Simulation summary

| Formula | Case | Method | Remark | Result |
|---|---|---|---|---|
| an O vacancy in amorphous In-Ga-Zn oxide (In:Ga:Zn = 3:1:1) | 168-atom sample no. 2 | HSE06 (relaxed in HSE06) + transition-state theory with r2SCAN prefactors | a learned potential made the glass; not checked against measurements | activation energy of the defect's diffusivity (charge +2, 100 to 400 °C) 1.57 eV; log10 of the diffusivity's Arrhenius prefactor in cm²/s (charge +2, 100 to 400 °C) -1.7 |
| interstitial H in amorphous In-Ga-Zn oxide (In:Ga:Zn = 2:1:1) | 171-atom sample no. 5 | HISS + transition-state theory with r2SCAN prefactors | a learned potential made the glass; the activation energy is too high, to judge by measurements | activation energy of the defect's diffusivity (charge +1, 100 to 400 °C) 1.64 eV; log10 of the diffusivity's Arrhenius prefactor in cm²/s (charge +1, 100 to 400 °C) -1.5 |
| V_O defect in amorphous InGaZnO4 with a low density of 5.53 g/cm³ | 168-atom sample no. 3 | HSE06 + transition-state theory with r2SCAN prefactors | a learned potential made the glass; not checked against measurements; corrected for the glass's own relaxation | activation energy of the defect's diffusivity (charge +2, 100 to 400 °C) 1.23 eV; log10 of the diffusivity's Arrhenius prefactor in cm²/s (charge +2, 100 to 400 °C) -2.0 |
| H interstitial in amorphous In-Ga-Zn-O (In:Ga:Zn = 2:1:2) | 161-atom sample no. 3 | DD-PBE0 + transition-state theory with r2SCAN prefactors | a learned potential made the glass; the activation energy is too high, to judge by measurements | activation energy of the defect's diffusivity (charge +1, 100 to 400 °C) 1.00 eV; log10 of the diffusivity's Arrhenius prefactor in cm²/s (charge +1, 100 to 400 °C) -2.4 |
| O vacancy in amorphous In–Ga–Zn–O with a cation ratio In:Ga:Zn of 1:4:1 | 174-atom sample no. 3 | r2SCAN + transition-state theory | a learned potential made the glass; not checked against measurements | activation energy of the defect's diffusivity (charge +2, 100 to 400 °C) 1.57 eV; log10 of the diffusivity's Arrhenius prefactor in cm²/s (charge +2, 100 to 400 °C) 0.3 |
| O vacancy in amorphous In–Ga–Zn–O with a cation ratio In:Ga:Zn of 4:2:3 | 168-atom sample no. 1 | DD-PBE0 + transition-state theory with r2SCAN prefactors | a learned potential made the glass; not checked against measurements | activation energy of the defect's diffusivity (charge +2, 100 to 400 °C) 1.64 eV; log10 of the diffusivity's Arrhenius prefactor in cm²/s (charge +2, 100 to 400 °C) 0.0 |
| interstitial H in amorphous In-Ga-Zn oxide (In:Ga:Zn = 2:2:1) | 168-atom sample no. 2 | HISS + transition-state theory with r2SCAN prefactors | a learned potential made the glass; the activation energy is too high, to judge by measurements | activation energy of the defect's diffusivity (charge +1, 100 to 400 °C) 1.77 eV; log10 of the diffusivity's Arrhenius prefactor in cm²/s (charge +1, 100 to 400 °C) -0.1 |
| interstitial H in amorphous In-Ga-Zn oxide (In:Ga:Zn = 2:3:1) | 174-atom sample no. 4 | HSE06 + transition-state theory with r2SCAN prefactors | a learned potential made the glass; the activation energy is too high, to judge by measurements | activation energy of the defect's diffusivity (charge +1, 100 to 400 °C) 1.24 eV; log10 of the diffusivity's Arrhenius prefactor in cm²/s (charge +1, 100 to 400 °C) -2.2 |
| H interstitial in amorphous In-Ga-Zn-O (In:Ga:Zn = 1:1:4) | 156-atom sample no. 6 | HSE06 + transition-state theory with r2SCAN prefactors | a learned potential made the glass; the activation energy is too high, to judge by measurements | activation energy of the defect's diffusivity (charge +1, 100 to 400 °C) 1.21 eV; log10 of the diffusivity's Arrhenius prefactor in cm²/s (charge +1, 100 to 400 °C) -0.8 |
| V_O in amorphous Ga-Zn-O (Ga:Zn = 2:1 at. ratio) | 168-atom sample no. 3 | HSE06 (relaxed in HSE06) + transition-state theory with r2SCAN prefactors | a learned potential made the glass; not checked against measurements | activation energy of the defect's diffusivity (charge +2, 100 to 400 °C) 1.84 eV; log10 of the diffusivity's Arrhenius prefactor in cm²/s (charge +2, 100 to 400 °C) -0.3 |
| V_O in amorphous In-Zn-O (In:Zn = 1:5 at. ratio) | 150-atom sample no. 4 | r2SCAN + transition-state theory | a learned potential made the glass; not checked against measurements; the highest saddle's energy is only estimated | activation energy of the defect's diffusivity (charge +2, 100 to 400 °C) 1.09 eV; log10 of the diffusivity's Arrhenius prefactor in cm²/s (charge +2, 100 to 400 °C) -1.6 |
| V_O in amorphous In-Ga-O (In:Ga = 1:5 at. ratio) | 180-atom sample no. 3 | HISS + transition-state theory with r2SCAN prefactors | a learned potential made the glass; not checked against measurements; corrected for the glass's own relaxation | activation energy of the defect's diffusivity (charge +2, 100 to 400 °C) 2.10 eV; log10 of the diffusivity's Arrhenius prefactor in cm²/s (charge +2, 100 to 400 °C) -0.9 |
| oxygen vacancy in amorphous Ga2O3 | 180-atom sample no. 2 | HSE06 (relaxed in HSE06) + transition-state theory with r2SCAN prefactors | a learned potential made the glass; not checked against measurements | activation energy of the defect's diffusivity (charge +2, 100 to 400 °C) 1.80 eV; log10 of the diffusivity's Arrhenius prefactor in cm²/s (charge +2, 100 to 400 °C) -1.6 |
| V_O in amorphous In-Ga-O (In:Ga = 1:2 at. ratio) | 180-atom sample no. 3 | HSE06 + transition-state theory with r2SCAN prefactors | a learned potential made the glass; not checked against measurements | activation energy of the defect's diffusivity (charge +2, 100 to 400 °C) 1.00 eV; log10 of the diffusivity's Arrhenius prefactor in cm²/s (charge +2, 100 to 400 °C) -1.1 |
| H at an interstitial site in amorphous In-Zn oxide (In:Zn = 1:1 at. ratio) | 162-atom sample no. 6 | HSE06 + transition-state theory with r2SCAN prefactors | a learned potential made the glass; the activation energy is too high, to judge by measurements; the highest saddle's energy is only estimated | activation energy of the defect's diffusivity (charge +1, 100 to 400 °C) 1.01 eV; log10 of the diffusivity's Arrhenius prefactor in cm²/s (charge +1, 100 to 400 °C) -2.3 |
| O vacancy in amorphous In–Ga–Zn–O with a cation ratio In:Ga:Zn of 4:1:1 | 174-atom sample no. 3 | HSE06 (relaxed in HSE06) + transition-state theory with r2SCAN prefactors | a learned potential made the glass; not checked against measurements | activation energy of the defect's diffusivity (charge +2, 100 to 400 °C) 1.02 eV; log10 of the diffusivity's Arrhenius prefactor in cm²/s (charge +2, 100 to 400 °C) -2.3 |
| O vacancy in amorphous In–Ga–Zn–O with a cation ratio In:Ga:Zn of 3:1:2 | 168-atom sample no. 4 | DD-PBE0 + transition-state theory with r2SCAN prefactors | a learned potential made the glass; not checked against measurements; corrected for the glass's own relaxation | activation energy of the defect's diffusivity (charge +2, 100 to 400 °C) 1.78 eV; log10 of the diffusivity's Arrhenius prefactor in cm²/s (charge +2, 100 to 400 °C) -0.5 |
| O vacancy in amorphous In–Ga–Zn–O with a cation ratio In:Ga:Zn of 5:1:3 | 168-atom sample no. 5 | HSE06 + transition-state theory with r2SCAN prefactors | a learned potential made the glass; not checked against measurements | activation energy of the defect's diffusivity (charge +2, 100 to 400 °C) 1.40 eV; log10 of the diffusivity's Arrhenius prefactor in cm²/s (charge +2, 100 to 400 °C) -1.1 |
| H interstitial in amorphous In-Ga-Zn-O (In:Ga:Zn = 1:3:6) | 154-atom sample no. 5 | HISS + transition-state theory with r2SCAN prefactors | a learned potential made the glass; the activation energy is too high, to judge by measurements; the highest saddle's energy is only estimated | activation energy of the defect's diffusivity (charge +1, 100 to 400 °C) 1.48 eV; log10 of the diffusivity's Arrhenius prefactor in cm²/s (charge +1, 100 to 400 °C) -1.8 |
| O vacancy in amorphous In–Ga–Zn–O with a cation ratio In:Ga:Zn of 1:1:2 | mean over samples | r2SCAN + transition-state theory | a learned potential made the glass; not checked against measurements | activation energy of the defect's diffusivity (charge +2, 100 to 400 °C) 1.20 eV |
| H at an interstitial site in amorphous Ga-Zn oxide (Ga:Zn = 5:1 at. ratio) | 174-atom sample no. 2 | r2SCAN + transition-state theory | a learned potential made the glass; the activation energy is too high, to judge by measurements | activation energy of the defect's diffusivity (charge +1, 100 to 400 °C) 0.86 eV; log10 of the diffusivity's Arrhenius prefactor in cm²/s (charge +1, 100 to 400 °C) -2.6 |
| H at an interstitial site in amorphous In-Zn oxide (In:Zn = 2:1 at. ratio) | 168-atom sample no. 4 | DD-PBE0 + transition-state theory with r2SCAN prefactors | a learned potential made the glass; the activation energy is too high, to judge by measurements | activation energy of the defect's diffusivity (charge +1, 100 to 400 °C) 1.35 eV; log10 of the diffusivity's Arrhenius prefactor in cm²/s (charge +1, 100 to 400 °C) -1.5 |
| interstitial H in amorphous In2O3 | 180-atom sample no. 6 | r2SCAN + transition-state theory | a learned potential made the glass; the activation energy is too high, to judge by measurements | activation energy of the defect's diffusivity (charge +1, 100 to 400 °C) 1.38 eV; log10 of the diffusivity's Arrhenius prefactor in cm²/s (charge +1, 100 to 400 °C) -1.4 |
| O vacancy in amorphous In–Ga–Zn–O with a cation ratio In:Ga:Zn of 2:1:3 | 162-atom sample no. 6 | HSE06 + transition-state theory with r2SCAN prefactors | a learned potential made the glass; not checked against measurements | activation energy of the defect's diffusivity (charge +2, 100 to 400 °C) 1.28 eV; log10 of the diffusivity's Arrhenius prefactor in cm²/s (charge +2, 100 to 400 °C) -1.5 |